SCAN gives cubic strontium difluoride (+0.5% biaxial strain parallel to (001)) a theoretical E_gap of 7.26 eV.

PBEsol+D3 predicts that AsGaInP (space group P3m1) (-2.4% biaxial strain parallel to (0001)) has a theoretical E_gap of 0.00 eV.

DFT-LDA predicts that Al4TeSeP2 (space group Fmm2) (at 6 GPa) has a theoretical E_gap of 0.00 eV.

PBE+D3(BJ) gives O₂SnZn (space group Imma) a theoretical E_gap of 1.30 eV.